Q: What does RPBE on rescaled r2SCAN geometries give for a freestanding nanowire (growth direction [111], diameter 1.32 nm) of CoSi (P213) (98-atom Co49Si49 repeat unit) (remark: not checked against measurements)?
A: The excess energy over the bulk crystal (0 K) is 0.451 eV/atom and the excess energy per nominal surface area (0 K) is 2.19 J/m².